{"compound": "Sn interstitial in a-Ni₅₀Zr₅₀", "system": "relaxed from the largest voids, mean over sites", "method": "r2SCAN", "remark": "not checked against measurements; a learned potential made the glass; some hops end in hardly any well", "solution energy at the saddle point of the lowest-barrier hop, relative to bulk Sn [eV]": 0.62}